Formula	Space group	System	Functional	Remark	Result
AlInGa2S6	R3	-1.5% uniaxial strain along [11-20]	LDA	-	mean strain normal to the load axis 0.506 %
monoclinic BiTlOSe	C2/m	-	PBE	doubtful	electron effective mass m* 0.16 m₀